First-principles data

- a shorted capacitor of wurtzite Al0.67Sc0.33N (0001) between Ti-ended TiN(111) electrodes, 8 cation planes thick, ordered alloy with zigzag chains of the rarer cation, rock-salt TiN strained to fit the film, abrupt single-domain model, with Ta in place of the metal of the electrode's first plane at its top interface, polarized toward the top interface, at the interface that the polarization points toward: r²SCAN+rVV10 (remark: not checked against measurements; the electrode is strained by up to 5.6%) areal density of Sc(film)–Ta(electrode) contacts 25.3 per nm², minimum distance between Sc in the film and Ta in the electrode 2.85 Å, interatomic distance averaged over Sc(film)···Ta(electrode) contacts 3.72 Å, areal density of Al(film)–Ta(electrode) contacts 21.7 per nm², minimum distance between Al in the film and Ta in the electrode 3.06 Å, interatomic distance averaged over Al(film)···Ta(electrode) contacts 3.09 Å